Formula & Space group & Theory & Result & experiment \\
\hline
Mn2Ni & Pnma & r2SCAN meta-GGA & zz component of the Ni electric-field-gradient tensor in its principal axis system -1.49 ×10²¹ V/m²; asymmetry parameter of the electric field gradient at Ni 0.38; size of the Ni NMR quadrupolar coupling C_Q 5.84 MHz; highest ν_NQR(Ni) 2.99 MHz & - \\
C6H6B2O4F2 & P-1 & r2SCAN+rVV10 & O 2p PDOS per atom integrated over occupied states 4.9; occupied O 2p band center relative to the valence band maximum -4.43 eV; F 2p PDOS per atom integrated over occupied states 5.3; occupied F 2p band center relative to the valence band maximum -5.60 eV & - \\
HI3O8 & P21/c & r2SCAN+rVV10 & mean Bader effective charge Q_B of H 0.66 e; mean Bader effective charge Q_B of I 2.74 e; mean Bader effective charge Q_B of O -1.11 e & - \\
Sc4Bi3 & I-43d & r2SCAN meta-GGA & mean combined spin moment of each Sc atom and the polarization it induces 0.75 Bohr magnetons & - \\
Sr2Pd6P & C2/m & r2SCAN meta-GGA & interband ε_2 at 3 eV 11; interband ε_2 at 5 eV 5.4 & - \\
ScHfPt & Pnma & r2SCAN meta-GGA & shortest Hf–Pt bond length 2.63 Å; shortest Sc–Pt bond length 2.70 Å & - \\
C12H14BiBr5N2 & P2_1 & r2SCAN+rVV10 & mean atoms-in-molecules (AIM) basin volume for N 11.5 Å3; mean atoms-in-molecules (AIM) basin volume for H 6.0 Å3; mean atoms-in-molecules (AIM) basin volume for Bi 22.0 Å3; mean atoms-in-molecules (AIM) basin volume for C 10.6 Å3; mean atoms-in-molecules (AIM) basin volume for Br 41.4 Å3 & - \\
BaNiAl9 & P6_3/mmc & r2SCAN meta-GGA & shortest Ni–Al bond length 2.47 Å; shortest Ba–Al bond length 3.40 Å & - \\
TlGeF5 & C2/c & r2SCAN meta-GGA & shortest Ge–F bond length 1.76 Å; shortest Tl–F bond length 2.82 Å & - \\
YbCl3 & P4_2/mnm & r2SCAN+rVV10 & formation energy relative to the convex hull 13 meV per atom; cohesive energy per atom 3.93 eV per atom; crystal density 4.23 g/cc; heat of formation with spin-orbit effects included -2.414 eV per atom & YbCl3 (C2/m): formation enthalpy = -228.7 kcal/mol (298 K); YbCl3 (monoclinic, C2/m): density = 3.98 g/cm³ \\
Ba3Hf2Se7 & Cmmm & r2SCAN+rVV10 shifted to the HSE06 gap & index of refraction for a-polarized light (589 nm) 3.29; refractive index n_b at 589 nm 3.61; refractive index n_c at 589 nm 3.67 & - \\
Na2In2TeS6 & C2/m & r2SCAN meta-GGA & computed direct gap E_g,dir with spin-orbit coupling included 2.15 eV & - \\